| Compound | Case | Method | Remark | Adsorbate-modified work function [eV] |
|---|---|---|---|---|
| clean Cu(110) | adsorbed product of the step ZnEt2 → ZnEt* + Et*, θ = 0.93 nm⁻² | r²SCAN on r²SCAN+rVV10 geometries | the product may have lower forms | 4.37 |
| bare Pt(111) | adsorbed product of the step AlCl3 → AlCl2* + Cl*, coverage 0.94 per nm² | r²SCAN on r²SCAN+rVV10 geometries | the program warned about the relaxation's electronic state; the product may have lower forms | 5.92 |
| clean Al(111) | reacted H2O2 (split into H2O (on Al) and O (on Al)), θ = 0.91 nm⁻² | r²SCAN on r²SCAN+rVV10 geometries | other products may be lower | 3.38 |
| Ru(0001), with a quarter layer of O in hcp hollows (2×2) | reacted ZnMe2 (split into CH3Zn (on Ru) and CH3 (on Ru)), coverage 0.99 per nm² | r²SCAN on r²SCAN+rVV10 geometries | other products may be lower | 5.14 |
| bare TiN(100) | intact adsorbed CF2, coverage 0.86 per nm² | r²SCAN on r²SCAN+rVV10 geometries | - | 3.26 |
| bare NiSi(010), in the setting Pnma, whose b is the shortest axis | intact adsorbed SO2, coverage 0.89 per nm² | r²SCAN on r²SCAN+rVV10 geometries | the thin slab distorts; the surface is metastable, as it has a lower form | 4.87 |
| clean Pd(111) | adsorbed product of the step ZnEt2 → ZnEt* + Et*, θ = 0.95 nm⁻² | r²SCAN on r²SCAN+rVV10 geometries | the product may have lower forms | 4.75 |
| clean Rh(111) | adsorbed product of the step AlMe3 → AlMe2* + Me*, θ = 1.01 nm⁻² | r²SCAN on r²SCAN+rVV10 geometries | the product may have lower forms | 4.48 |